Task: estimate the r2SCAN+U result for Na2FeO3 (space group Cc).
Answer: formation energy -1.6 eV atom⁻¹